First-principles data

Calculations on Hf₆Sn₂As (space group #189) with r2SCAN yield an electrons per atom (filled shells, Hf 5d) of 3.1, a band centre from the Fermi level (filled shells, Hf 5d) of -2.08 eV, an electrons per atom (filled shells, Sn 5s) of 1.2, a band centre from the Fermi level (filled shells, Sn 5s) of -8.43 eV, an electrons per atom (filled shells, Sn 5p) of 3.0 and a band centre from the Fermi level (filled shells, Sn 5p) of -3.20 eV. Calculations on Sc6FeRu5 (space group Immm) with r2SCAN yield an electrons per atom (filled shells, Sc 3d) of 1.8, a band centre from the Fermi level (filled shells, Sc 3d) of -1.84 eV, an electrons per atom (filled shells, Fe 3d) of 6.6, a band centre from the Fermi level (filled shells, Fe 3d) of -2.52 eV, an electrons per atom (filled shells, Ru 4d) of 7.6 and a band centre from the Fermi level (filled shells, Ru 4d) of -1.76 eV. With r2SCAN, we obtain for BaZnSn (space group #194) an electrons per atom (filled shells, Ba 5p) of 6.0, a band centre from the Fermi level (filled shells, Ba 5p) of -13.98 eV, an electrons per atom (filled shells, Zn 3d) of 10, a band centre from the Fermi level (filled shells, Zn 3d) of -7.48 eV, an electrons per atom (filled shells, Sn 5s) of 1.7 and a band centre from the Fermi level (filled shells, Sn 5s) of -7.18 eV. Calculations on Mg₂TaAlB₈ (space group #191) with r2SCAN yield an electrons per atom (filled shells, Ta 5d) of 3.8, a band centre from the Fermi level (filled shells, Ta 5d) of -4.49 eV, an electrons per atom (filled shells, Al 3p) of 1.4, a band centre from the Fermi level (filled shells, Al 3p) of -8.33 eV, an electrons per atom (filled shells, B 2p) of 2.8 and a band centre from the Fermi level (filled shells, B 2p) of -5.05 eV. Calculations on V₃CoNi₁₂ (space group #123) with r2SCAN yield an electrons per atom (filled shells, V 3d) of 3.9, a band centre from the Fermi level (filled shells, V 3d) of -2.99 eV, an electrons per atom (filled shells, Co 3d) of 7.7, a band centre from the Fermi level (filled shells, Co 3d) of -2.91 eV, an electrons per atom (filled shells, Ni 3d) of 8.8 and a band centre from the Fermi level (filled shells, Ni 3d) of -2.51 eV. Calculations on Ta₆Mo (space group #139) with r2SCAN yield an electrons per atom (filled shells, Ta 5d) of 4.0, a band centre from the Fermi level (filled shells, Ta 5d) of -1.78 eV, an electrons per atom (filled shells, Mo 4d) of 5.4 and a band centre from the Fermi level (filled shells, Mo 4d) of -1.91 eV. With r2SCAN, we obtain for Nb5V5Ge6 (space group Amm2) an electrons per atom (filled shells, Ge 4p) of 3.0 and a band centre from the Fermi level (filled shells, Ge 4p) of -3.75 eV. With r2SCAN, we obtain for Ba₃MgTiWO₉ (space group #186) an electrons per atom (filled shells, Ba 5p) of 5.9, a band centre from the valence band top (filled shells, Ba 5p) of -10.55 eV, an electrons per atom (filled shells, Ti 3d) of 2.1, a band centre from the valence band top (filled shells, Ti 3d) of -2.52 eV, an electrons per atom (filled shells, W 5d) of 3.1 and a band centre from the valence band top (filled shells, W 5d) of -4.29 eV. With r2SCAN, we obtain for MoFe₂B (space group #63) an electrons per atom (filled shells, Mo 4d) of 5.3, a band centre from the Fermi level (filled shells, Mo 4d) of -3.02 eV, an electrons per atom (filled shells, Fe 3d) of 6.7, a band centre from the Fermi level (filled shells, Fe 3d) of -2.85 eV, an electrons per atom (filled shells, B 2p) of 2.8 and a band centre from the Fermi level (filled shells, B 2p) of -4.37 eV. With r2SCAN, we obtain for YMnGa6 (space group P4/mmm) an electrons per atom (filled shells, Ga 4p) of 2.2 and a band centre from the Fermi level (filled shells, Ga 4p) of -3.86 eV. Calculations on Sc6SnSe3S2 (space group C2/m) with r2SCAN yield an electrons per atom (filled shells, Sc 3d) of 1.9, a band centre from the Fermi level (filled shells, Sc 3d) of -3.08 eV, an electrons per atom (filled shells, Sn 5s) of 1.4, a band centre from the Fermi level (filled shells, Sn 5s) of -7.85 eV, an electrons per atom (filled shells, Sn 5p) of 3.3 and a band centre from the Fermi level (filled shells, Sn 5p) of -2.17 eV. With r2SCAN, we obtain for Zr₂Rh₃Si₄ (space group #64) an electrons per atom (filled shells, Zr 4d) of 3.2, a band centre from the Fermi level (filled shells, Zr 4d) of -2.57 eV, an electrons per atom (filled shells, Rh 4d) of 8.4, a band centre from the Fermi level (filled shells, Rh 4d) of -3.53 eV, an electrons per atom (filled shells, Si 3p) of 2.8 and a band centre from the Fermi level (filled shells, Si 3p) of -4.11 eV. With r2SCAN, we obtain for Ca₂CuAu₄Si₃ (space group #115) an electrons per atom (filled shells, Cu 3d) of 9.8, a band centre from the Fermi level (filled shells, Cu 3d) of -2.64 eV, an electrons per atom (filled shells, Au 5d) of 9.6, a band centre from the Fermi level (filled shells, Au 5d) of -5.62 eV, an electrons per atom (filled shells, Si 3p) of 3.4 and a band centre from the Fermi level (filled shells, Si 3p) of -3.56 eV. Calculations on V₄Mn₅Ga (space group #123) with r2SCAN yield an electrons per atom (filled shells, Ga 4p) of 2.7 and a band centre from the Fermi level (filled shells, Ga 4p) of -3.81 eV. Calculations on C₁₉H₁₃ClN₂ (space group #2) with r2SCAN+rVV10 yield an electrons per atom (filled shells, C 2p) of 2.8, a band centre from the valence band top (filled shells, C 2p) of -5.19 eV, an electrons per atom (filled shells, H 1s) of 0.7, a band centre from the valence band top (filled shells, H 1s) of -6.11 eV, an electrons per atom (filled shells, N 2p) of 3.4 and a band centre from the valence band top (filled shells, N 2p) of -4.76 eV. With r2SCAN+U, we obtain for Fe₃O(TeO₃)₃Cl (space group #14) an electrons per atom (filled shells, Cl 3p) of 5.6, a band centre from the valence band top (filled shells, Cl 3p) of -1.24 eV, an electrons per atom (filled shells, O 2p) of 5.1 and a band centre from the valence band top (filled shells, O 2p) of -2.92 eV. With r2SCAN, we obtain for NiRh4Pt7 (space group P-3m1) an electrons per atom (filled shells, Ni 3d) of 8.7, a band centre from the Fermi level (filled shells, Ni 3d) of -2.28 eV, an electrons per atom (filled shells, Rh 4d) of 8.2, a band centre from the Fermi level (filled shells, Rh 4d) of -2.78 eV, an electrons per atom (filled shells, Pt 5d) of 8.9 and a band centre from the Fermi level (filled shells, Pt 5d) of -3.70 eV. With r2SCAN, we obtain for SmPtF7 (space group P21/c) an electrons per atom (filled shells, Sm 5d) of 0.9, a band centre from the valence band top (filled shells, Sm 5d) of -3.88 eV, an electrons per atom (filled shells, Pt 5d) of 7.3, a band centre from the valence band top (filled shells, Pt 5d) of -3.18 eV, an electrons per atom (filled shells, F 2p) of 5.5 and a band centre from the valence band top (filled shells, F 2p) of -3.29 eV. Calculations on CsTl₂AsO₄ (space group #44) with r2SCAN yield an electrons per atom (filled shells, Cs 5p) of 5.9, a band centre from the valence band top (filled shells, Cs 5p) of -7.35 eV, an electrons per atom (filled shells, Tl 6s) of 1.8, a band centre from the valence band top (filled shells, Tl 6s) of -3.06 eV, an electrons per atom (filled shells, Tl 6p) of 0.7 and a band centre from the valence band top (filled shells, Tl 6p) of -2.65 eV. With r2SCAN+rVV10, we obtain for C6H8Cl4N4Pd (space group P21/c) an electrons per atom (filled shells, H 1s) of 0.6, a band centre from the valence band top (filled shells, H 1s) of -8.11 eV, an electrons per atom (filled shells, Cl 3p) of 5.5 and a band centre from the valence band top (filled shells, Cl 3p) of -2.19 eV. Calculations on Bi₂Cu₂InO₄Te₂ (space group #139) with r2SCAN+rVV10 yield an electrons per atom (filled shells, Bi 6s) of 1.7, a band centre from the Fermi level (filled shells, Bi 6s) of -10.18 eV, an electrons per atom (filled shells, Bi 6p) of 1.5, a band centre from the Fermi level (filled shells, Bi 6p) of -5.09 eV, an electrons per atom (filled shells, Cu 3d) of 9.8 and a band centre from the Fermi level (filled shells, Cu 3d) of -2.92 eV. With r2SCAN+rVV10, we obtain for NaTlPaCl₆ (space group #163) an electrons per atom (filled shells, Tl 6s) of 2.0, a band centre from the valence band top (filled shells, Tl 6s) of -4.87 eV, an electrons per atom (filled shells, Tl 6p) of 0.7, an electrons per atom (filled shells, Pa 6d) of 2.1, an electrons per atom (filled shells, Pa 5f) of 1.8 and a band centre from the valence band top (filled shells, Pa 5f) of -1.58 eV. Calculations on La₇IrPt₄ (space group #8) with r2SCAN yield an electrons per atom (filled shells, Pt 5d) of 8.9 and a band centre from the Fermi level (filled shells, Pt 5d) of -3.62 eV. With r2SCAN, we obtain for RbEu₂F₈ (space group #12) an electrons per atom (filled shells, F 2p) of 5.5 and a band centre from the Fermi level (filled shells, F 2p) of -1.71 eV. Calculations on NiRh₅Al₄ (space group #123) with r2SCAN yield an electrons per atom (filled shells, Ni 3d) of 8.6, a band centre from the Fermi level (filled shells, Ni 3d) of -2.28 eV, an electrons per atom (filled shells, Rh 4d) of 8.5, a band centre from the Fermi level (filled shells, Rh 4d) of -3.25 eV, an electrons per atom (filled shells, Al 3p) of 2.0 and a band centre from the Fermi level (filled shells, Al 3p) of -4.60 eV. With r2SCAN+rVV10, we obtain for Cs₃Cd(NO₃)I₄ (space group #62) an electrons per atom (filled shells, Cs 5p) of 6.0, a band centre from the valence band top (filled shells, Cs 5p) of -6.82 eV, an electrons per atom (filled shells, Cd 4d) of 10, a band centre from the valence band top (filled shells, Cd 4d) of -7.51 eV, an electrons per atom (filled shells, N 2p) of 1.8 and a band centre from the valence band top (filled shells, N 2p) of -8.11 eV. With r2SCAN, we obtain for Mn₆AlP₄ (space group #187) an electrons per atom (filled shells, Mn 3d) of 5.9, a band centre from the Fermi level (filled shells, Mn 3d) of -2.57 eV, an electrons per atom (filled shells, Al 3p) of 2.0, an electrons per atom (filled shells, P 3p) of 3.8 and a band centre from the Fermi level (filled shells, P 3p) of -5.13 eV. Calculations on L10 martensite Ni₂FeGa with r2SCAN yield an electrons per atom (filled shells, Ni 3d) of 8.9, a band centre from the Fermi level (filled shells, Ni 3d) of -2.55 eV, an electrons per atom (filled shells, Fe 3d) of 6.6, a band centre from the Fermi level (filled shells, Fe 3d) of -3.72 eV, an electrons per atom (filled shells, Ga 4s) of 1.3 and a band centre from the Fermi level (filled shells, Ga 4s) of -7.98 eV. Calculations on Cu₁₃Ga₂ (space group #2) with r2SCAN yield an electrons per atom (filled shells, Cu 3d) of 9.8, a band centre from the Fermi level (filled shells, Cu 3d) of -3.19 eV, an electrons per atom (filled shells, Ga 4s) of 1.3, a band centre from the Fermi level (filled shells, Ga 4s) of -7.30 eV, an electrons per atom (filled shells, Ga 4p) of 2.9 and a band centre from the Fermi level (filled shells, Ga 4p) of -4.25 eV. With r2SCAN+rVV10, we obtain for Na₂YScTe₄ (space group #10) an electrons per atom (filled shells, Y 4d) of 1.9, an electrons per atom (filled shells, Sc 3d) of 1.6, a band centre from the valence band top (filled shells, Sc 3d) of -2.10 eV, an electrons per atom (filled shells, Te 5s) of 1.8, a band centre from the valence band top (filled shells, Te 5s) of -10.47 eV and an electrons per atom (filled shells, Te 5p) of 4.8. Calculations on Zr₄Cr₄MnFe₃ (space group #38) with r2SCAN yield an electrons per atom (filled shells, Fe 3d) of 6.7 and a band centre from the Fermi level (filled shells, Fe 3d) of -2.65 eV. With r2SCAN, we obtain for Rb₃LaV₂O₈ (space group #11) an electrons per atom (filled shells, V 3d) of 3.0, a band centre from the valence band top (filled shells, V 3d) of -2.67 eV, an electrons per atom (filled shells, O 2p) of 4.9 and a band centre from the valence band top (filled shells, O 2p) of -1.61 eV.